First-principles data

2H-SiC(10-10) surface, hydrogen-terminated film, 10.7 Å thick
functional: DFT (PBEsol)
surface energy γ relative to the bulk crystal and gas-phase H2: -0.002 J m⁻²

zinc blende SiGe(110) surface (F-43m, cubic), hydrogen-terminated film, 7.9 Å thick
functional: DFT (PBE)
surface energy γ relative to the bulk crystal and gas-phase H2: 0.233 J m⁻²

BC8 Ge(110) surface, hydrogen-terminated film, 7.4 Å thick
functional: MACE-MPA-0 (machine-learned potential)
surface energy γ relative to the bulk crystal and gas-phase H2: 0.232 J m⁻²

2H-Si(10-10) surface, hydrogen-terminated film, 6.6 Å thick
functional: DFT (PBEsol)
surface energy γ relative to the bulk crystal and gas-phase H2: 0.181 J m⁻²